DFT results

| crystal | symmetry | system | functional | result |
|---|---|---|---|---|
| rhombohedral Mg5Au | R32 | - | DFT-LDA | density of states within about 0.2 eV of the Fermi energy 0.300 states/eV per atom |
| tetragonal ZrVCN | P4/mmm | fixed ZrNbCN cell | DFT (r2SCAN) | density of states within about 0.2 eV of the Fermi energy 0.443 states/eV per atom; ⟨vF⟩ 4.479 10⁵ m/s; degree of spin polarisation around EF 50.62 % |
| cubic Pd (palladium) | Fm-3m | - | DFT (r2SCAN) | density of states within about 0.2 eV of the Fermi energy 2.076 states/eV per atom; ⟨vF⟩ 2.879 10⁵ m/s |
| WP | P-6m2 | - | DFT-LDA | density of states within about 0.2 eV of the Fermi energy 0.370 states/eV per atom; ⟨vF⟩ 6.978 10⁵ m/s |
| RuGeS4 | Cmmm | at 2.5 GPa | DFT (PBEsol) | density of states within about 0.2 eV of the Fermi energy 0.489 states/eV per atom |
| trigonal NiPtAsI | P3m1 | pressurized to 8 GPa | WC | density of states within about 0.2 eV of the Fermi energy 0.467 states/eV per atom; ⟨vF⟩ 4.352 10⁵ m/s |
| orthorhombic MoRu3 | Imm2 | +1.5% strain applied along the [001] axis | DFT (PBE) | density of states within about 0.2 eV of the Fermi energy 0.856 states/eV per atom; ⟨vF⟩ 4.893 10⁵ m/s |
| monoclinic Ni2GeSi | P2_1 | -2.4% isotropic strain within the (001) plane | DFT (PBEsol) | density of states within about 0.2 eV of the Fermi energy 0.374 states/eV per atom; E_strained − E_unstrained 6.115 meV/atom; direction-averaged in-plane stress σip (positive for tension) -3.333 GPa |